Simulation summary

DFT-r2SCAN predicts that TiZr3SiGe in P-6m2 has a density of states N(E) averaged over approximately E_F ± 0.2 eV of 0.261 states/eV per atom.